Within hybrid DFT (HSE06), NaSH in #160 is found to have a theoretical smallest valence-to-conduction band separation at the same k-point of 4.51 eV.

Within r2SCAN+rVV10, LiPO3 in #172 is found to have a theoretical smallest valence-to-conduction band separation at the same k-point of 6.43 eV.

Within hybrid DFT (HSE06), LiAlMo2O8 in P2 is found to have a theoretical smallest valence-to-conduction band separation at the same k-point of 3.79 eV.

TlBi3O4Br2 in #38 was studied in hybrid DFT (HSE06), where its theoretical smallest valence-to-conduction band separation at the same k-point equals 2.91 eV.

Within r2SCAN+rVV10, Ra2SrBr6 in P-62m is found to have a theoretical smallest valence-to-conduction band separation at the same k-point of 4.13 eV.

Within hybrid DFT (HSE06), BaCuSbSe3 in #11 is found to have a theoretical smallest valence-to-conduction band separation at the same k-point of 1.30 eV and a density of 5.63 g cm⁻³.

HgSi2O4 in F-43m was studied in hybrid DFT (HSE06), where its theoretical smallest valence-to-conduction band separation at the same k-point equals 5.04 eV.

Within hybrid DFT (HSE06), CuScTe2 in #9 is found to have a theoretical smallest valence-to-conduction band separation at the same k-point of 0.78 eV and a density of 5.68 g cm⁻³.

CeThN2Te in #107 was studied in hybrid DFT (HSE06), where its theoretical smallest valence-to-conduction band separation at the same k-point equals 1.67 eV.

Within hybrid DFT (HSE06), KAg2P in #139 is found to have a theoretical smallest valence-to-conduction band separation at the same k-point of 1.25 eV.

K2ReNCl4 in #99 was studied in hybrid DFT (HSE06), where its theoretical smallest valence-to-conduction band separation at the same k-point equals 2.22 eV.

NaIn(SeO3)2 in #62 was studied in hybrid DFT (HSE06), where its theoretical smallest valence-to-conduction band separation at the same k-point equals 4.97 eV.